First-principles data

Within r²SCAN, Sc3V2Si3 (P6_3/mcm) is found to have a net magnetic moment of 0.00 μB per atom. Within r²SCAN, Ca2Pt3O8 (R-3m) is found to have a net magnetic moment of 0.00 μB per atom. Ca2Au2Bi (Cmmm) was studied in r²SCAN+rVV10, where its net magnetic moment equals 0.00 μB per atom. α-AgGaO2 (R-3m) was studied in HSE, where its net magnetic moment equals 0.00 μB per atom. Within r²SCAN, Ca2PbGe2 (P4/mbm) is found to have a net magnetic moment of 0.00 μB per atom. Pt2Bi5 (C2/c) was studied in r²SCAN, where its net magnetic moment equals 0.00 μB per atom. Ti2CrPd (Fm-3m) was studied in r²SCAN, where its net magnetic moment equals 0.00 μB per atom. Within r²SCAN, LiSrGaN2 (P21/c) is found to have a net magnetic moment of 0.00 μB per atom. Ga2SiSe (I-42d) was studied in r²SCAN, where its net magnetic moment equals 0.00 μB per atom. Within r²SCAN, ZrSnSe4 (P2/m) is found to have a net magnetic moment of 0.00 μB per atom. Within r²SCAN, ZrRhZn (Cmcm) is found to have a net magnetic moment of 0.00 μB per atom. Within HSE06+D3, kesterite-type Cu2ZnGeS4 is found to have a net magnetic moment of 0.00 μB per atom. K2Zn3O4 (C2/c) was studied in HSE, where its net magnetic moment equals 0.00 μB per atom. Lu3Ru2Cd (P4/mmm) was studied in r²SCAN+rVV10, where its net magnetic moment equals 0.00 μB per atom. Na2MnGeO4 (Pc) was studied in r²SCAN+U, where its net magnetic moment equals 0.00 μB per atom. NaSr8Mn15Sb16 (Cm) was studied in r²SCAN+rVV10 (remark: the magnetic order is undecided), where its net magnetic moment equals 0.13 μB per atom.